DFT results

Compound  Space group  Method  Remark  Potential of zero charge in RPBE [V]  Double layer's capacitance in RPBE [μF/cm²]
CuTe₂  P3̄m1  RPBE  on (10−10)  -0.43  14.4
CsPt2Zn3  Cmcm  RPBE  on (100)  -2.08  13.8